Simulation summary

crystal	symmetry	system	theory	remark	transverse orbital magnetoresistance Δρ/ρ (averaged over three axes, with field times mean free path at 100 T nm) [%]	transverse orbital magnetoresistance Δρ/ρ (averaged over three axes, with field times mean free path at 1000 T nm) [%]	longitudinal orbital magnetoresistance Δρ/ρ (averaged over three axes, with field times mean free path at 100 T nm) [%]	longitudinal orbital magnetoresistance Δρ/ρ (averaged over three axes, with field times mean free path at 1000 T nm) [%]
HgTl	Pm-3m	r2SCAN structure	HSE06 + Boltzmann transport with a constant mean free path	not checked against measurements	0.42	15	0.17	4.9